First-principles data

[HSE06 hybrid DFT] an O vacancy near the interface of SiO2 on GaN(1-100), 5.4 Å into the amorphous SiO2 from interface 2, at a site bonded to 2 Si (remark: one site in one model): M_tot (spin) for charge state 0 = 0.00 μB, minimum Si–Si distance across the vacancy (q = 0) = 2.44 Å
[r2SCAN+rVV10] β-Si3N4(0001) bearing 6.0 NH2 groups and 6.0 NH groups per nm², reaction N-Hf(C5H5)(NMe2)2* + N2H4 → N-Hf(C5H5)(NMe2)(NHNH2)* + HNMe2 (co-reactant's ligand exchange; following N-H* + HfCp(NMe2)3 → N-Hf(C5H5)(NMe2)2* + HNMe2; the grafted Hf is bonded to one NH of the surface), periodic surface cell, 1.50 nm²: d(H–N) at the TS (bond formed) = 1.24 Å, d(Hf–N) at the TS (bond formed) = 2.39 Å, TS bond length of the N–H bond that is cleaved = 1.32 Å, TS bond length of the Hf–N bond that is cleaved = 2.33 Å, lower limit of the transition-state imaginary frequency = 990 1/cm
[r2SCAN+rVV10] Rh(111) substrate with a pseudomorphic Zn coating: misfit strain εm of the film, referenced to its own hcp (0001) (tensile positive) = 3.2 %
[ωB97M-V/C-PCM//B3LYP-D4] aqueous cleavage of the Hf-O bond of Hf(OH)3-OZr(OH)3 (a cluster model of doped or mixed HfO2) by acid hydrolysis with H3O⁺, microsolvated by 3 additional H2O, c(etchant) = 1 mol/L, bond hydrolysis (remark: this method missed its lab check; the change with temperature is unreliable; the metal has fewer neighbors than in many solids, so may react far more easily than its film; the metal may hold too few waters; ωB97M-V's barriers on metals are below measured ones; forms with a further bridge, which can be much lower, were left out): log10 of the Eyring rate constant per bond (s⁻¹) at 80 °C and 1 M etchant = -0.4, log10 of the Eyring rate constant per bond (s⁻¹) at 160 °C and 1 M etchant = 1.9
[transition-state theory on r2SCAN+rVV10] a-InGaZnO4 slab with 6.9 surface OH per nm², reaction Ru(EtCp)2 → Ru(EtCp)* + EtCp* (Ru(EtCp)2 = bis(ethylcyclopentadienyl)ruthenium), surface cell area 1.16 nm², p = 10 Pa (remark: this method missed its lab check on sticking probabilities; crowded by its periodic images; one patch of a glass that a learned potential made; the product can fall back, so it assumes a further step that takes 1 s; the saddle covers only part of the step; the slab has a lower form; with estimated vibrations): log10 of the net rate per site in s⁻¹ at 150 °C, for this reaction in the absence of competing ones = -23.3, log10 of the net rate per site in s⁻¹ at 250 °C, for this reaction in the absence of competing ones = -21.2, log10 of the net rate per site in s⁻¹ at 350 °C, for this reaction in the absence of competing ones = -20.2, log10 of the net rate per site in s⁻¹ at 450 °C, for this reaction in the absence of competing ones = -19.4
[HSE06 hybrid DFT] β-MoSi2 (P6_222), interstitial Ta atom (remark: the guest may have taken a host atom's site): dNN(Ta–Mo) at q = +1 = 2.45 Å, dNN(Ta–Mo) at q = -1 = 2.53 Å
[r2SCAN+rVV10] Sb_Ga defect in a free-standing GaS monolayer (remark: a lower bound, as the guest's own compounds aren't counted; not checked against measurements): E_f(q = 0), Ga-rich, μ_Sb = μ(solid Sb) = 2.96 eV, E_f(q = 0), S-rich, μ_Sb = μ(solid Sb) = 1.50 eV
[r2SCAN ΔSCF on r2SCAN+rVV10 geometries] bare Ru(0001) slab, N atom (bonded to 2 C and Zr) of intact adsorbed Zr(NMe2)4, 0.99 nm⁻² coverage (remark: its lab check passed, but had no case like this; the hole is probably overscreened in this small cell; a charge-transfer final state, so the main line may lie higher): Fermi-referenced N 1s XPS binding energy calibrated to a single measured peak = 397.91 eV
[DFT (PBEsol)] Yb-substituted wurtzite GaN (16.7% cation-site substitution), fully relaxed, single Ga40Yb8N48 SQS (remark: not checked against measurements): clamped static relative permittivity perpendicular to the c axis = 10.72, static dielectric constant along c at fixed strain = 12.54
[HSE06 on r2SCAN+rVV10 geometries] sphalerite-structure AlN:(Mg,Ta) with 16.7 at.% Mg and 8.33 at.% Ta relative to all cations, fully relaxed, single Al36Mg8Ta4N48 SQS (remark: not checked against measurements): energy relative to the wurtzite-type (B4) structure = 125.8 meV per formula unit
[PBE0-D3(BJ)] gas-phase reaction CrI3 → CrI2 + I: bond dissociation energy at 298 K (as an enthalpy) = 155.4 kJ/mol, molar reaction entropy Δ_rS_m at 298 K and 1 bar = 131 J/(mol K)
[HSE06//r2SCAN+rVV10] isolated Ir adatom on the bare MgO(100) surface (remark: the same calculation in r2SCAN+rVV10 missed its lab check on barriers; assumes that the spin changes freely along the path): minimum activation energy for surface diffusion by hopping = 0.649 eV
[r2SCAN+rVV10] amorphous SiBCN with 8% H (modelled as Si28B24N54C8H10), one Ar atom, at one cell's bottleneck, in a ring of 5 Si, 4 B, 1 C and 8 N atoms, centred 1.71 Å from the nearest atom of the undisturbed glass, closest contact Ar to H 1.91 Å, at the transition state (remark: the glass is a bond-switching model): Bader charge on Ar = -0.01 e, displacement of the most displaced atom of the amorphous host = 0.22 Å, energy cost of deforming the glass = 0.17 eV
[r2SCAN+rVV10] wurtzite GaN with 4.17% Ca and 2.08% Ta on the cation sublattice, fully relaxed, single Ga45Ca2TaN48 SQS: crystallographic density = 6.076 g/cm^3, effective polar phonon frequency for E ⊥ c = 541 1/cm, effective polar phonon frequency along c = 515 1/cm
[r2SCAN+rVV10] Mo_n (n = 6) on bare rutile-phase TiO2(110), lowest-energy geometry found, no chemical reaction with the support (remark: this method missed its lab check; depends on the slab's thickness): energy per atom to break the cluster up completely into isolated adatoms on the surface = 1.58 eV, ΔE per atom relative to bulk metal = 1.98 eV, binding energy per atom relative to free atoms (positive = bound) = 4.01 eV, splitting energy into 4-atom + 2-atom adsorbed clusters = 2.45 eV, splitting energy into 3-atom + 3-atom adsorbed clusters = 3.52 eV
[DD-PBE0 on HSE06 geometries] α-Al2O3, interstitial C atom, q = +3, S = 1/2, approximately C1 symmetry (remark: a lower, rearranged state exists): total spin population on the Al atoms = 0.02 electrons, total spin population on the C atoms = 0.66 electrons, total spin population on the O atoms = 0.32 electrons
[PBEsol on HSE06 geometries] 4H-SiC (P63mc), N on C's site next to a vacancy of Si, 4H polytype, charge -1, spin 1, on the hexagonal site of C and the quasi-cubic site of Si, about Cs symmetry, nucleus: C with 4 Si at 1.87 to 1.90 Å, 2.95 Å from the atom with the most spin, mean of 2 alike: carbon-13 contact hyperfine coupling = 5.54 MHz, anisotropic ¹³C HFC A_aniso (A∥ = A_iso + 2A_aniso) = 2.90 MHz, Voronoi spin population of the atom = 0.051 electrons
[PBE0-D3(BJ)/SMD//B3LYP-D4 with no outer waters] aqueous conversion of [SbF3(H2O)2] (roughly square pyramidal, singlet) to [SbF3(H2O)] (seesaw, singlet), water in the balanced reaction taken as liquid (remark: not checked against measurements): Gibbs energy change under standard-state conditions at 25 °C = -6.9 kJ/mol
[r2SCAN+rVV10] a-SiO2 slab with 4.1 surface OH per nm², reaction O-H* + Hf(NMe2)4 → O-Hf(NMe2)3* + HNMe2 (Hf(NMe2)4 = tetrakis(dimethylamido)hafnium) at a full inhibitor layer of 1,3-diisopropylimidazol-2-ylidene (bound by IiPr + H* → C9H17N2*; 0.7 per nm²), simulation cell cross-section 1.45 nm² (remark: not checked against measurements; one patch of a glass that a learned potential made; the slab has a lower form): reaction energy to the adsorbed products, relative to the separated reactants = -2.26 eV, reaction energy including product desorption, relative to the separated reactants = -1.57 eV
[HSE06 hybrid DFT] monoclinic HfO2 (P21/c), C on O's site next to interstitial H, charge 0, spin 1/2, on the O site with 3 Hf at a mean 2.08 Å, about C1 symmetry (remark: this charge is never the stable one): total spin population on the C atoms = 0.69 electrons, total spin population on the H atoms = 0.06 electrons, total spin population on the Hf atoms = 0.08 electrons, total spin population on the O atoms = 0.17 electrons
[r2SCAN meta-GGA] polar orthorhombic (Pca21) Hf0.5Zr0.5O2 with La on 6.25% of the cation sites and compensating vacancies on 1.56% of the O sites, (111) film at +1% biaxial strain, one quasi-random Hf15Zr15La2O63 cell (remark: not checked against measurements): a-axis length = 5.318 Å, b-axis length = 5.101 Å, lattice constant c = 5.142 Å
[RPBE//r2SCAN+rVV10] initially bare Si0.5Ge0.5(100), with buckled dimers (p(2×2)), after adsorbing 8.2 Br per nm², removal of one surface atom as GeBr(g), 1.23 nm^2 surface supercell (remark: not checked against measurements; a rebuilt layer, which a real surface needn't reach; an upper bound; one random arrangement of the alloy): removal energy at the easiest site found, with any ligands taken from the surface = 2.21 eV
[scalar-relativistic r2SCAN] an isolated pair of neutral I and Au atoms, lowest electronic state found, head-on collision, by centre-of-mass energy (remark: not checked against measurements): internuclear separation at closest approach for E = 1000 eV = 0.774 Å, internuclear separation at closest approach for E = 3000 eV = 0.570 Å
[rev-vdW-DF2] Langmuir–Hinshelwood step H2O* + Cl* → HCl* + OH* on the (111) surface of Rh precovered with 6.0 Cl per nm², cell cross-section 1.01 nm^2 (remark: the barrier may be too high, as the path starts above the reactants' lowest state): d(O–H) at the transition state for the bond being cleaved = 1.30 Å, r(H···Cl) of the newly forming bond in the transition structure = 1.48 Å, magnitude of the imaginary frequency at the transition state in the rigid-slab approximation = 266 1/cm, net atomic Bader charges summed over the adsorbate in the transition state = -0.51 e, ZPE difference between transition state and initial state = -0.17 eV